Simulation summary

- orthorhombic Os3O3Br4Cl2 (space group Immm): optB86b-vdW magnetic moment per atom 0.00 μB per atom
- orthorhombic PbHfO3 (space group Pna21): DFT (r2SCAN) magnetic moment per atom 0.00 μB per atom
- trigonal In2AlAsSe3 (space group P3m1): HSE06+D3 magnetic moment per atom 0.00 μB per atom
- chalcopyrite CuGaS2 (space group I-42d): r2SCANh magnetic moment per atom 0.00 μB per atom
- Rh3BeH (space group P4/mmm): DFT (PBEsol) magnetic moment per atom 0.00 μB per atom
- hexagonal CsPd2Br6Cl3 (space group P-6m2): r2SCAN+rVV10 magnetic moment per atom 0.00 μB per atom
- Ca5Al5Si3H2 (space group R3m): DFT (r2SCAN) magnetic moment per atom 0.00 μB per atom
- tetragonal HfAg2 (space group I4/mmm): DFT (PBEsol) magnetic moment per atom 0.00 μB per atom
- tetragonal PdPtBi4 (space group P4/mmm): r2SCAN+rVV10 magnetic moment per atom 0.00 μB per atom
- monoclinic HgZn2S3 (space group Cc): r2SCAN+rVV10 magnetic moment per atom 0.00 μB per atom
- tetragonal SrCaCu4O4 (space group I-4m2): DFT (r2SCAN) magnetic moment per atom 0.00 μB per atom
- orthorhombic KOCN (space group Ima2): r2SCAN+rVV10 magnetic moment per atom 0.00 μB per atom